| crystal | space group | case | method | remark | maximum atom-resolved spin moment [μ_B] |
|---|---|---|---|---|---|
| tetragonal HfFe2PbO6 | P4/mmm | pressurized to 6 GPa | PBEsol | doubtful | 1.523 |
| monoclinic Mn2CuSbSe4 | Cm | - | mBJ | - | 4.199 |